Within DFT-HSE06, a tetragonal CuInS₂(110)/tetragonal AlInP₂(100) [zincblende (110)] junction (remark: not checked against measurements) is found to have a valence offset (film less substrate) of -0.02 eV and a conduction offset (film less substrate) of -1.01 eV. Si(111) contacted by TiAl₂ was studied in r2SCAN with HSE06 band edges (remark: this method failed its lab check), where its electron barrier equals 0.26 eV and its hole barrier equals 0.85 eV.